With r2SCAN+rVV10//rev-vdW-DF2, we obtain for the elementary step CH<sub>3</sub>CH<sub>2</sub>I* → C<sub>2</sub>H<sub>5</sub>* + I* on CO-covered Ir(111) with 7.8 preadsorbed CO per nm² (1.03 nm² cell) (remark: the same calculation in rev-vdW-DF2 missed its lab check on clean surfaces' barriers; the layer rearranges into a higher form than its reference, and a lower one may exist; the barrier may be too high, as the path starts above the reactants' lowest state; further bonds break past the saddle) a transition-state energy relative to the adsorbed reactant of 0.75 eV and a reverse barrier referenced to the products adsorbed separately of 1.69 eV.
Calculations on a freestanding (100) thin film (t = 0.66 nm) of CoSi (P2<sub>1</sub>3) (12 atomic layers, both faces Co/Si-terminated and cut 0.87 Å above the next Co/Si layer, with 5.2 Cl atoms/nm² adsorbed in an ordered layer on the top face, 300 K, current along the more conductive in-plane <100> axis) with PBEsol on rescaled r2SCAN geometries (remark: not checked against measurements; a lower magnetic state may have been missed; functionals differ widely on its moments) yield a ballistic-limit G/W of 3.33 G₀/nm, a ballistic conductance per unit cross-sectional area of 0.392 ×10¹⁵ S/m², a ballistic conductance per unit area relative to bulk of 5.18, a fraction of bulk conductivity at the same constant scattering time of 3.98, a percentage of ballistic conductance carried by majority-spin electrons of 52 % and a ballistic conductance normalised by that of the bare film for the same transport direction of 0.976.
Calculations on the etch step CF4(g) → CF3 (on 3 Ta) + F (on 3 Ta) (CF4 breaking its C-F bond) on unpassivated θ-TaN(0001) terminated by Ta (0.89 nm² cell) with r2SCAN+rVV10 (remark: not checked against measurements; its electronic state is in doubt; the surface is metastable, as it has a lower form) yield an adsorption energy of the unreacted molecule (negative = exothermic) of -0.20 eV and an energy change from the separated reactants to the product of -3.35 eV.
With a mean-field microkinetic model on r2SCAN+rVV10//rev-vdW-DF2 (worse than guessing on published processes), we obtain for thermal ALD of Ni<sub>2</sub>Al<sub>3</sub> on Al-terminated Ni<sub>2</sub>Al<sub>3</sub>(10-11) using NiCp(NO) and Al(CH<sub>3</sub>)<sub>3</sub> dosed in that order (doses: 10 Pa for 2 s then 100 Pa for 10 s, with 5 s purges) (remark: this model missed its lab check; growth from the precursor alone may be false; the model has no sink for the precursor's carbon, so any that stays limits growth; no growth of Ni2Al3, with solid AlN favoured; that may be false, as this functional puts deposition too far uphill) a net Al GPC at 100 °C of 0.00 atoms/nm², a net Ni GPC at 100 °C of 0.00 atoms/nm², a net Al GPC at 200 °C of 0.00 atoms/nm² and a net Ni GPC at 200 °C of 0.00 atoms/nm².
With HSE06, we obtain for Hf on Si's site next to a vacancy of N in beta-Si3N4 (P63/m) (charge 0, spin 1/2, on the N site with 3 Si at a mean 1.73 Å, about Cs symmetry, nucleus: Si with 3 N at 1.72 to 1.79 Å, 2.66 Å from the atom with the most spin) (remark: the isotropic part lacks core polarization) a ²⁹Si A-tensor principal component of least magnitude of -289 MHz, a ²⁹Si A-tensor principal component of second-largest magnitude of -292 MHz and a largest-magnitude principal component of A(²⁹Si) of -366 MHz.
Calculations on the reaction H2O* → OH* + H* on Ru(10-15) precovered with 1.8 (EtCp) per nm² (1.69 nm² cell) with rev-vdW-DF2 (remark: this method missed its lab check on clean surfaces' barriers; the clean surface's cell may differ in width) yield a change in transition-state energy from the clean surface, with both energies relative to the gas of 0.23 eV.
With r2SCAN ΔSCF on r2SCAN+rVV10 geometries, we obtain for an O atom (in OH; bonded to H, and to Ge of the surface) of reacted atomic O (turned into OH (with H from the slab, on Ge)) on H–Ge(100)(2×1) with one Ge–H bond per dimer atom (coverage 0.78 per nm²) (remark: not checked against measurements; other products may be lower) a ΔBE(O 1s) vs. gas-phase H<sub>2</sub>O (reference O bonded to 2 H) of -3.95 eV, an initial-state part of BE(O 1s) − BE(1s of O bonded to 2 H in H<sub>2</sub>O gas) of -0.05 eV and a screening term in ΔE<sub>B</sub>(O 1s) relative to O bound to 2 H in H<sub>2</sub>O(g) of -3.90 eV.
With HSE06 + a hydrogenic model with r2SCAN's band mass, we obtain for the Au<sub>i</sub> defect in BiSbTe<sub>3</sub> (P2/m) (an ordered alloy) (remark: an unsure finite-size correction; a lower state may be missing; spin-orbit coupling matters here, and is left out; less sure for a partly filled d or f shell; this method missed its lab check) a transition level ε(+1/0) measured from the VBM of 0.63 eV and a transition level ε(+1/0) measured down from the CBM of 0.00 eV.
With HSE06, we obtain for F_O in amorphous In-Ga oxide (In:Ga = 3:1) (mean over 4 sites with 2 In + 1 Ga around the defect's anion, Fermi level at the conduction band minimum, against ½F2 and ½O2) (remark: a learned potential made the glass; not checked against measurements; some sites trap no further electrons) a defect formation energy E^f[X^q] for q = +1 of -1.09 eV.
Calculations on a freestanding [110]-oriented nanowire, 1.62 nm in diameter, of TaAs (I4<sub>1</sub>md) (58 atoms per repeat, as Ta29As29, 300 K, current along the wire) with PBEsol on rescaled r2SCAN geometries (remark: not checked against measurements; partly reconstructed from the ideal cut; a lower structure may have been missed) yield a ballistic conductance G<sub>b</sub> of 3.42 G₀, a ballistic conductance per unit cross-sectional area of 0.129 ×10¹⁵ S/m², a ballistic conductance per unit area relative to bulk of 2.96 and a fraction of bulk conductivity at the same constant scattering time of 0.765.
Calculations on the complexation of aqueous [Zr(OH)<sub>4</sub>(H<sub>2</sub>O)<sub>2</sub>] by C<sub>7</sub>H<sub>6</sub>O<sub>2</sub> to form [Zr(C<sub>7</sub>H<sub>5</sub>O<sub>2</sub>)(OH)<sub>3</sub>(H<sub>2</sub>O)<sub>2</sub>] with loss of H<sub>2</sub>O (ligand, in any protonation state: benzoate) with PBE0-D3(BJ)/SMD//B3LYP-D4 with no outer waters (remark: not checked against measurements, and ωB97M-V/SMD's mean absolute error on binding constants is 9.3 log units) yield a logarithm of the equilibrium constant (log_10 K) at 25 °C of 6.4.
With HSE06, we obtain for the N<sub>O</sub>–N<sub>O</sub> center in MgO (charge -1, spin 1/2, about D2h symmetry, nucleus: O with 6 Mg at 2.07 to 2.11 Å, 3.02 Å from the atom with the most spin, mean of 4 alike) a ¹⁷O A-tensor eigenvalue of smallest magnitude of 0.90 MHz, a ¹⁷O principal hyperfine coupling constant (middle by magnitude) of 1.14 MHz, a ¹⁷O principal hyperfine coupling constant (largest in magnitude) of 1.21 MHz and an A<sub>iso</sub>^core(¹⁷O) of -0.10 MHz.
Calculations on an O vacancy near the interface of SiO<sub>2</sub> on the polar faces of 4H-SiC (1.2 Å into the amorphous SiO2 from interface 2, the C face, (000-1), of 4H-SiC against SiO2, total charge 0, reaction: Si-Si + H2O → Si-OH + H-Si) with HSE06 (remark: one path at one site in one model; not checked against measurements) yield a reaction energy of -2.20 eV.
Calculations on polar o-ZrO<sub>2</sub> with 6.25% of the cations replaced by Ca and 3.12% of the O sites left vacant as compensation ((111) film at 0% biaxial strain, one quasi-random Zr30Ca2O62 cell, single domain, axis 1 the long one and 3 along the polarization as counted from fluorite) with r2SCAN (remark: not checked against measurements; the polar phase is strongly distorted) yield a stiffness matrix element C11 of 312 GPa, a stiffness matrix element C22 of 399 GPa, a stiffness matrix element C33 of 394 GPa, a stiffness matrix element C23 of 129 GPa, a stiffness matrix element C13 of 101 GPa and a stiffness matrix element C12 of 124 GPa.
With r2SCAN+rVV10//rev-vdW-DF2, we obtain for TaCl5 adsorbed on Si-terminated TaSi2(10-12) precovered with 7.9 Cl per nm² (1.53 nm² cell) (remark: the same calculation in rev-vdW-DF2 missed its lab check on clean surfaces; the surface itself rearranges; the layer rearranges into a lower form than its reference; may include a further rebuilding of the surface; the clean surface was searched harder than the layer; it binds differently on the clean surface) a ΔE<sub>ads</sub> relative to the clean surface (positive = weaker adsorption) of 1.40 eV.
With HSE06-D3(BJ)//r2SCAN+rVV10 with a ωB97M-V cluster correction, we obtain for the etch step (*Ge)(*Si)(*SiH)GeF + HF(g) → (*Ge)(*Si)GeF2 + *SiH2 (HF breaking the Ge-Si dimer bond) on H-terminated Si<sub>0.5</sub>Ge<sub>0.5</sub>(100)-(2×1) with one H per dimer atom (at the Ge that starts bonded to F at 1.77, Si at 2.40, Si at 2.46 and Ge at 2.44 Å, whose 2.46 Å bond breaks, 1.22 nm² cell) (remark: r2SCAN+rVV10 missed its lab check on barriers; one random arrangement of the alloy) an activation barrier relative to the adsorbed reactants of 1.75 eV, a transition-state energy relative to the separated reactants of 1.24 eV and an E<sub>a</sub> (reverse) of 2.01 eV.
Calculations on a gain peak (mostly the antisymmetric deformation of CH3 bonded to C) in the infrared difference spectrum (after less before, reacting groups only, field normal to the surface, 20 cm-1 line width) of the step O-H* + Si(OEt)4 → O-Si(OEt)3* + EtOH on amorphous InGaZnO4 with 6.9 OH per nm² (1.2 nm² cell) with r2SCAN+rVV10 (remark: such values missed their lab check in r2SCAN+rVV10; one small patch, and a learned potential made the glass; the product may have lower forms) yield an ω<sub>harm</sub> of 1471 cm^-1.
With r2SCAN+rVV10, we obtain for layered hexagonal (held flat) GaN with Be on 4.17% of the cation sites and Ge on 4.17% of the cation sites (stress-free, one quasi-random Ga44Be2Ge2N48 cell) (remark: not checked against measurements) a ΔE relative to wurtzite of 479.9 meV per formula unit.
With r2SCAN+rVV10, we obtain for antipolar orthorhombic (Pbca) ZrO2 with La on 6.25% of the cation sites and H on 3.12% of the anion sites (stress-free, one quasi-random Zr30La2O62H2 cell) a La effective coordination number of 7.0, an average bond length l<sub>av</sub> of La of 2.370 angstrom, a Zr effective coordination number of 6.8, an average bond length l<sub>av</sub> of Zr of 2.149 angstrom, an O effective coordination number of 3.4 and an average bond length l<sub>av</sub> of O of 2.154 angstrom.
Calculations on the reaction PH3(g) + Cl* → PH2* + HCl(g) (exchange with a surface group; the two bonds swap partners) at a surface Sn atom next to Ge on Cl-terminated Ge(001)-(2×1) (2.56 nm² cell) with transition-state theory on RPBE//r2SCAN+rVV10 (remark: not checked against measurements) yield a decadic logarithm of the rate per available site in 1/s, from the gas phase over the barrier, at 1 Torr and 300 °C of -9.8, a decadic logarithm of the rate per available site in 1/s, from the gas phase over the barrier, at 1 Torr and 400 °C of -8.0 and a decadic logarithm of the rate per available site in 1/s, from the gas phase over the barrier, at 1 Torr and 500 °C of -6.6.
With LC-ωPBE-D3(BJ)/SMD//B3LYP-D4, we obtain for the reaction Sn(OH)<sub>3</sub>-OSn(OH)<sub>2</sub>CH<sub>3</sub> + H<sub>3</sub>PO<sub>4</sub> (aqueous Sn–O cleavage, tin-oxo resist cluster model) (3 further explicit waters, etchant at 1 mol/L, a path on which the metal first binds the new group) (remark: this method missed its lab check; the change with temperature is unreliable; rough, as its top isn't a saddle; the metal has fewer neighbors than in many solids, so may react far more easily than its film; the metal may hold too few waters; ωB97M-V's barriers on metals are below measured ones; forms with a further bridge, which can be much lower, were left out) a log10 of the Eyring rate constant per bond (s⁻¹) at 80 °C and 1 M etchant of 6.4 and a log10 of the Eyring rate constant per bond (s⁻¹) at 160 °C and 1 M etchant of 7.5.
With PBEsol on r2SCAN+rVV10 geometries, we obtain for a polar tetragonal (P4mm) PbZr<sub>0.5</sub>Ti<sub>0.5</sub>O<sub>3</sub>(001) slab between the (001) faces of two short-circuited chromium electrodes (17 cation planes thick, ending in (Zr,Ti)O2, ordered alloy, bcc Cr strained to fit the film, abrupt single-domain model) (remark: not checked against measurements; carriers spilled into the film in r2SCAN+rVV10, so barriers and fields reflect a pinned band edge, not the interface) an electric field in the film perpendicular to the interfaces (positive in the polarisation direction) of -1.7 MV/cm.
With r2SCAN+rVV10 on rev-vdW-DF2 geometries, we obtain for an ordered monolayer of the carboxylic acid C13H23F3O2 (R-COOH → RCOO* + H*, R = 12,12,12-trifluorododecyl, H* on a surface anion) on bare wurtzite ZnO(10-10) (3.98 molecules per nm², 2 per cell) (remark: this kind of calculation missed its lab check; such changes were mostly too negative) a surface-dipole contribution to the work function change on coating (vacuum-level step, no band bending) of 0.70 eV.
Calculations on the elementary step CH<sub>3</sub>CH<sub>2</sub>OH* → CH<sub>2</sub>CH<sub>2</sub>OH* + H* on (CH<sub>3</sub>)<sub>3</sub>CN-covered Mo(110) with 2.9 preadsorbed (CH<sub>3</sub>)<sub>3</sub>CN per nm² (1.75 nm² cell) with rev-vdW-DF2 yield a d<sub>TS</sub>(C-H), breaking bond of 1.49 angstrom, a ν‡ (magnitude of the imaginary frequency, fixed slab) of 1106 cm^-1, a q<sub>Bader</sub>(ads) at the TS of -0.40 e and a zero-point energy contribution to the forward activation barrier of -0.15 eV.
Calculations on the reaction Hf(N(CH3)2)CpN* + H* → HfCpN* + HN(CH3)2* on Hf/N-terminated HfN(100) with r2SCAN+rVV10//rev-vdW-DF2 (remark: this method puts whole depositions too far uphill) yield a ΔE of reaction with adsorbates at infinite separation of 1.63 eV.
With HSE06 on r2SCAN geometries, we obtain for an O atom (bonded to 3 Ga; 3.43 Å from the defect) at an O vacancy (charge +2; the missing O was bonded to 2 Ga and 2 Zn; nearest metals Ga at 2.0 Å, Zn at 2.4 Å, Ga at 2.8 Å, Zn at 2.9 Å and Zn at 3.3 Å) in amorphous In-Ga-Zn-O (In:Ga:Zn = 1:4:1) (remark: such values missed their lab check; a learned potential made the glass) a ¹⁷O C_Q of 5.86 MHz.
Calculations on the gas-phase ligand exchange Hf(CH3O)(CH3)3 + Al(CH3)3 → Hf(CH3)4 + Al(CH3O)(CH3)2 with collision-limit rate theory on PW6B95-D3(BJ)//ωB97X-D3(BJ) (remark: not checked against measurements; no saddle was found, and the real rate may be far lower) yield a log10 of an upper bound on the high-pressure-limit rate coefficient in cm³ molecule⁻¹ s⁻¹ at 100 °C of -17.4, a log10 of an upper bound on the high-pressure-limit rate coefficient in cm³ molecule⁻¹ s⁻¹ at 200 °C of -15.6, a log10 of an upper bound on the high-pressure-limit rate coefficient in cm³ molecule⁻¹ s⁻¹ at 300 °C of -14.5 and a log10 of an upper bound on the high-pressure-limit rate coefficient in cm³ molecule⁻¹ s⁻¹ at 400 °C of -13.7.
Calculations on the Mo<sub>Zr</sub> defect in PbZrO<sub>3</sub> (Pbam) with G0W0@r2SCAN + r2SCAN relaxation energies (remark: less sure for a partly filled d or f shell; the host's gap is unsure; not converged with the cell's size; not checked against measurements) yield a transition level ε(+2/+1) measured from the VBM of 2.29 eV.
Calculations on Ir on Ti's site in rutile TiO2 (P42/mnm) (charge +2, spin 3/2, about D2h symmetry, nucleus: O with 1 Ir at 1.94 Å and 2 Ti at 2.01 to 2.02 Å, 1.94 Å from the atom with the most spin, mean of 2 alike) with r2SCAN on HSE06 geometries yield an e²qQ/h for ¹⁷O of -5.33 MHz and a Voronoi atomic spin population ρ of 0.108 electrons.
With HSE06, we obtain for Pb on Si's site in alpha-quartz SiO2 (P3221) (charge -1, spin 1/2, about C1 symmetry) a net unpaired spin on all oxygen atoms combined of 0.66 electrons, a net unpaired spin on all lead atoms combined of 0.33 electrons and a net unpaired spin on all silicon atoms combined of 0.01 electrons.
With r2SCAN+rVV10, we obtain for a C atom (in C9H24N3Zr; bonded to 3 H and N; one of 3 alike) of the adsorbed product of the step O-H* + Zr(NEtMe)4 → O-Zr(NEtMe)3* + HNEtMe on hydroxylated m-ZrO<sub>2</sub>(001) at a bridging OH coverage of 7.5 nm⁻² (coverage 0.93 per nm²) (remark: the product may have lower forms) a length of the shortest carbon–hydrogen bond of 1.09 angstrom, a d<sub>max</sub>(C–H) of 1.10 angstrom, a r(C-N) of 1.45 angstrom and a z coordinate relative to the highest non-hydrogen atom of the slab without adsorbate of 1.8 angstrom.
Calculations on Ge impurity in WC (P-6m2) (rich limits set by the pure elements or spontaneous vacancies, ignoring other compounds) with RPBE on r2SCAN geometries (remark: not checked against measurements) yield an equilibrium interstitial diffusion activation energy Q in the W-rich limit, measured from its lowest-energy site of 5.99 eV and an equilibrium interstitial diffusion activation energy Q in the C-rich limit, measured from its lowest-energy site of 5.58 eV.